Computed values

compound  case  functional  remark  result
a-GaZnO (Ga:Zn = 1:5)  O atom (bonded to 3 Ga; 2.74 Å from the defect) at an O vacancy holding two H (charge 0; as two H on metals; the missing O was bonded to 2 Ga and 1 Zn; nearest metals Ga at 1.8 Å, Zn at 2.0 Å, Ga at 2.8 Å, Zn at 3.2 Å and Zn at 3.3 Å)  LAK on r2SCAN geometries  such values missed their lab check; a learned potential made the glass; includes a lasting rearrangement of the glass  quadrupole coupling C_Q of ¹⁷O 4.78 MHz
amorphous Ga-Zn oxide (Ga:Zn = 1:1)  O atom (bonded to 2 Ga and 1 Zn; 2.53 Å from the defect) at an O vacancy with one H 2.4 Å away (charge -1; as H on metal; the missing O was bonded to 1 Ga and 2 Zn; the metals nearest to the vacant site are Ga at 1.4 Å, Zn at 1.6 Å, Zn at 1.7 Å, Ga at 3.3 Å and Ga at 3.4 Å)  r2SCAN meta-GGA  such values missed their lab check; a learned potential made the glass; metals trap two of the electrons  quadrupole coupling C_Q of ¹⁷O 3.39 MHz; field-gradient asymmetry η 0.11
a-InGaO (In:Ga = 1:5)  O atom (bonded to 3 Ga; 3.14 Å from the defect) at interstitial H (charge -1; as H on metal; nearest metals Ga at 1.6 Å, Ga at 2.3 Å, Ga at 2.4 Å, Ga at 2.8 Å and Ga at 3.0 Å)  HSE06 on r2SCAN geometries  such values missed their lab check; a learned potential made the glass; usually not the lowest form at this charge  quadrupole coupling C_Q of ¹⁷O 4.73 MHz
amorphous In-Ga oxide (In:Ga = 3:1)  O atom (bonded to 2 In and 1 Ga; 2.73 Å from the defect) at an O vacancy (charge +2; the missing O was bonded to 3 In; nearest metals In at 2.5 Å, In at 2.6 Å, In at 2.9 Å, Ga at 3.1 Å and In at 3.2 Å)  r2SCAN meta-GGA  such values missed their lab check; a learned potential made the glass; includes a lasting rearrangement of the glass  quadrupole coupling C_Q of ¹⁷O 5.94 MHz; field-gradient asymmetry η 0.06
Ga₂O₃ in the amorphous phase  O atom (bonded to 3 Ga; 2.99 Å from the defect) at an O vacancy (charge +2; the missing O was bonded to 4 Ga; nearest metals Ga at 2.0 Å, Ga at 2.1 Å, Ga at 2.5 Å, Ga at 2.7 Å and Ga at 3.1 Å)  LAK on r2SCAN geometries  such values missed their lab check; a learned potential made the glass  quadrupole coupling C_Q of ¹⁷O 5.52 MHz
a-InZnO (In:Zn = 1:1)  O atom (bonded to 2 In and 2 Zn at 1.98 to 2.39 Å), quenched sample no. 6, free of defects  r2SCAN with semicore states  such values missed their lab check; a learned potential made the glass  quadrupole coupling C_Q of ¹⁷O -1.92 MHz
a-InGaO (In:Ga = 1:2)  O atom (bonded to 3 Ga; 2.58 Å from the defect) at an O vacancy holding two H (charge 0; as two H on metals; the missing O was bonded to 2 Ga; nearest metals Ga at 1.7 Å, Ga at 1.9 Å, Ga at 2.6 Å, In at 3.4 Å and In at 3.5 Å)  r2SCAN meta-GGA  such values missed their lab check; a learned potential made the glass; includes a lasting rearrangement of the glass  quadrupole coupling C_Q of ¹⁷O 4.70 MHz; field-gradient asymmetry η 0.76
amorphous Ga-Zn oxide (Ga:Zn = 2:1)  O atom (of a hydroxyl; neighbours Ga at 1.93 Å (which has 5 O), Zn at 2.08 Å (5 O), Zn at 2.16 Å (5 O); H at 0.973 Å; 0.97 Å from the defect) at interstitial H (charge +1; as a hydroxyl; nearest metals Zn at 2.4 Å, Ga at 2.4 Å, Ga at 2.5 Å, Zn at 2.6 Å and Ga at 2.7 Å)  HSE06 on r2SCAN geometries  such values missed their lab check; a learned potential made the glass  quadrupole coupling C_Q of ¹⁷O -5.20 MHz; field-gradient asymmetry η 0.87
amorphous oxide with a metal composition of In:Ga:Zn = 1:3:2  O atom (bonded to 1 Ga and 3 Zn at 1.89 to 2.06 Å), quenched sample no. 8, free of defects  LAK on r2SCAN geometries  such values missed their lab check; a learned potential made the glass  quadrupole coupling C_Q of ¹⁷O -2.76 MHz
a-GaZnO (Ga:Zn = 5:1)  O atom (bonded to 3 Ga; 3.60 Å from the defect) at an O vacancy with one H 4.0 Å away (charge +1; as H on metal; the missing O was bonded to 3 Ga; the metals nearest to the vacant site are Ga at 1.7 Å, Ga at 2.1 Å, Ga at 2.4 Å, Ga at 3.0 Å and Ga at 3.4 Å)  LAK on r2SCAN geometries  such values missed their lab check; a learned potential made the glass; includes a lasting rearrangement of the glass  quadrupole coupling C_Q of ¹⁷O 5.18 MHz
amorphous In-Ga-Zn oxide (In:Ga:Zn = 1:2:1)  O atom (bonded to 3 Ga; 3.64 Å from the defect) at an O vacancy holding one H (charge -1; as H on metal; the missing O was bonded to 1 In, 1 Ga and 1 Zn; nearest metals Ga at 1.8 Å, Zn at 2.1 Å, In at 2.6 Å, Zn at 3.0 Å and Ga at 3.2 Å)  r2SCAN meta-GGA  such values missed their lab check; a learned potential made the glass; it may ionize in a larger cell; metals trap two of the electrons, and in HSE06 such forms are almost never as stable as charge +1  quadrupole coupling C_Q of ¹⁷O 5.37 MHz; field-gradient asymmetry η 0.55
amorphous oxide with a metal composition of In:Ga:Zn = 3:1:1  O atom (bonded to 2 In and 1 Ga; 3.88 Å from the defect) at interstitial H (charge -1; as a hydroxyl; nearest metals In at 2.6 Å, Zn at 2.8 Å, In at 2.8 Å, In at 2.9 Å and In at 3.0 Å)  LAK on r2SCAN geometries  such values missed their lab check; a learned potential made the glass; it may ionize in a larger cell; metals trap two of the electrons, and in HSE06 such forms are almost never as stable as charge +1; includes a lasting rearrangement of the glass  quadrupole coupling C_Q of ¹⁷O 4.65 MHz
amorphous Ga-Zn oxide (Ga:Zn = 1:2)  O atom (bonded to 1 Ga and 2 Zn; 2.50 Å from the defect) at an O vacancy (charge 0; the missing O was bonded to 2 Ga and 1 Zn; nearest metals Zn at 1.5 Å, Ga at 1.9 Å, Ga at 2.4 Å, Ga at 2.9 Å and Zn at 3.2 Å)  LAK on r2SCAN geometries  such values missed their lab check; a learned potential made the glass; includes a lasting rearrangement of the glass  quadrupole coupling C_Q of ¹⁷O 4.22 MHz
amorphous oxide with a metal composition of In:Ga:Zn = 1:4:1  O atom (bonded to 1 In, 2 Ga and 1 Zn; 3.30 Å from the defect) at an O vacancy with one H 3.1 Å away (charge -1; as H on metal; the missing O was bonded to 3 Ga; the metals nearest to the vacant site are Ga at 1.6 Å, Ga at 2.3 Å, Ga at 2.6 Å, Ga at 3.0 Å and Zn at 3.2 Å)  r2SCAN meta-GGA  such values missed their lab check; a learned potential made the glass; it may ionize in a larger cell; metals trap two of the electrons, and in HSE06 such forms are almost never as stable as charge +1; includes a lasting rearrangement of the glass  quadrupole coupling C_Q of ¹⁷O 1.39 MHz; field-gradient asymmetry η 0.66
amorphous oxide with a metal composition of In:Ga:Zn = 2:1:3  O atom (bonded to 1 In and 3 Zn at 1.97 to 2.14 Å), quenched sample no. 6, free of defects  r2SCAN with semicore states  such values missed their lab check; a learned potential made the glass  quadrupole coupling C_Q of ¹⁷O 2.82 MHz
amorphous In-Zn oxide (In:Zn = 2:1)  O atom (bonded to 3 In and 1 Zn; 3.04 Å from the defect) at an O vacancy with one H 2.8 Å away (charge -1; as H on metal; the missing O was bonded to 3 In; the metals nearest to the vacant site are In at 1.4 Å, Zn at 2.0 Å, Zn at 2.4 Å, In at 2.5 Å and Zn at 3.2 Å)  HSE06 on r2SCAN geometries  such values missed their lab check; a learned potential made the glass; the structure isn't a minimum in HSE06; it may ionize in a larger cell; metals trap two of the electrons, and in HSE06 such forms are almost never as stable as charge +1; the sign means little, as η is near 1  quadrupole coupling C_Q of ¹⁷O -3.28 MHz